DFT results

1. Co₂NbRu₂Ta (space group Imm2, #44), -1% uniaxial strain along [010]: r2SCAN N(E) within ~0.2 eV of E_F 1.299 states/eV per atom, energy difference ΔE with respect to the unstrained lattice 1.239 meV per atom, uniaxial tensile stress (negative in compression) -2.776 GPa
2. B₄CoFeNi₂ (space group Pm, #6): revTPSS N(E) within ~0.2 eV of E_F 0.426 states/eV per atom
3. HfO₄W (space group Cmmm, #65): r2SCAN N(E) within ~0.2 eV of E_F 0.708 states/eV per atom
4. Co2NI (space group P3m1): PBE (remark: doubtful) N(E) within ~0.2 eV of E_F 1.029 states/eV per atom, average Fermi velocity 1.815 10⁵ m/s, near-E_F spin polarization -2.93 %, largest on-site spin moment 1.286 μ_B